Calculated properties

Task: estimate the DFT (r2SCAN) result for orthorhombic KCeNiS3 in Cmcm, #63.
Answer: magnetization 0.080 T

Q: What does r²SCAN+rVV10 give for C16H24Cu3N2O22 in P-1?
A: The magnetization is 0.019 T.

Task: estimate the DFT (r2SCAN) result for orthorhombic Co3Ir in Pmmm, #47.
Answer: magnetization 1.65 T and Fermi-level spin polarization -56 %

Task: estimate the DFT (r2SCAN) result for KSr2PuO6 in P21/c.
Answer: magnetization 0.071 T

Task: estimate the r²SCAN+rVV10 result for Ce2ScI6 in C2/m.
Answer: magnetization 0.17 T

Task: estimate the DFT (r2SCAN) result for rhombohedral FePd12Cu6 in R-3, #148.
Answer: magnetization 0.24 T and Fermi-level spin polarization -39 %

Task: estimate the DFT (r2SCAN) result for monoclinic Eu5Mn2O12 in C2/m, #12.
Answer: magnetization 1.63 T and Fermi-level spin polarization 100 %

Q: What does r²SCAN+U give for Li4CuMn3(PO4)4 in Pm?
A: The magnetization is 0.16 T.

Q: What does r²SCAN+U give for orthorhombic YScCr2O8 in F222, #22?
A: The magnetization is 0.16 T.

Task: estimate the DFT (r2SCAN) result for rhombohedral Sc4Co2NiIr in R-3m, #166.
Answer: magnetization 0.13 T and Fermi-level spin polarization 49 %

Task: estimate the r²SCAN+U result for alluaudite-type AgCo3(HPO4)2(PO4).
Answer: magnetization 0.16 T

Q: What does DFT (r2SCAN) give for rhombohedral FePdPt2 in R3m, #160?
A: The magnetization is 0.83 T and the Fermi-level spin polarization is -49 %.

Q: What does r²SCAN+U give for monoclinic K2AgUCl8 in P2/m, #10?
A: The magnetization is 0.029 T.

Q: What does DFT (r2SCAN) give for tetragonal CaPd2O4 in I41/a, #88?
A: The magnetization is 0.19 T and the Fermi-level spin polarization is -50 %.

Task: estimate the DFT (r2SCAN) result for hexagonal HfMn6Ga2Sn4 in P6/mmm, #191.
Answer: magnetization 1.03 T and Fermi-level spin polarization -42 %

Q: What does DFT (r2SCAN) give for cubic HfNiRuAl in F-43m, #216?
A: The magnetization is 0.10 T and the Fermi-level spin polarization is -19 %.